crystal	system	theory	remark	result
4H-SiC	Al_Si-B_C, 4H polytype, charge +1, spin 1/2, on the hexagonal site of Si and the quasi-cubic site of C, about Cs symmetry, nucleus: C with 3 Si at 1.86 to 1.89 Å and 1 Al at 1.93 Å, 3.38 Å from the atom with the most spin, mean of 2 alike	PBEsol on HSE06 geometries	this charge is never the stable one; probably depends on the cell's size	¹³C Fermi contact term a 1.55 MHz; dipolar part of the ¹³C hyperfine interaction, (A∥ − A_iso)/2 2.94 MHz; spin density integrated over the atom's Voronoi cell 0.027 electrons
cubic diamond (C)	point defect Hf_C, charge -1, spin 1/2, about D2d symmetry, nucleus: C with 4 C at 1.49 to 1.57 Å, 2.6 Å from the atom with the most spin, mean of 8 alike	HSE	-	¹³C Fermi contact term a 60.1 MHz; dipolar part of the ¹³C hyperfine interaction, (A∥ − A_iso)/2 0.91 MHz; spin density integrated over the atom's Voronoi cell 0.017 electrons; net s-electron spin within the atom's projector augmented-wave sphere 0.007 electrons; net p-electron spin within the atom's projector augmented-wave sphere 0.004 electrons